First-principles data

Co3Rh in No. 225, (311) surface
functional: r2SCAN meta-GGA
E_vac − E_F: 4.39 eV

W3BC2 in P-6m2, (11-20) surface
functional: r2SCAN meta-GGA
E_vac − E_F: 4.28 eV